{"compound": "alpha-cristobalite SiO2 (101) surface carrying 4.9 × 10¹⁴ single silanols/cm²", "system": "gain peak (mostly the symmetric N-H stretch of weakly hydrogen-bonded NH2 bonded to N) in the infrared difference spectrum (after less before, reacting groups only, field normal to the surface, 20 cm-1 line width) of the step O-MoCl4* + N2H4 → O-MoCl3(NHNH2)* + HCl (earlier: MoCl5 binds at O-H and loses Cl as HCl), 1.6 nm² surface cell", "method": "r²SCAN+rVV10", "remark": "not checked against measurements; the product may have lower forms", "IR intensity gain per cell, expressed as a single line of equal peak height [km/mol]": 29}
{"compound": "bare Si(001)-2×1", "system": "gain peak (mostly the Ge-H stretch of GeH bonded to three Si) in the infrared difference spectrum (after less before, reacting groups only, field normal to the surface, 20 cm-1 line width) of the step SnH4(g) → SnH3* + H* (at neighbouring atoms of two dimers in one row (bare Ge and bare Ge)), 2.4 nm² surface cell", "method": "r²SCAN+rVV10", "remark": "not checked against measurements; the product may have lower forms", "IR intensity gain per cell, expressed as a single line of equal peak height [km/mol]": 18}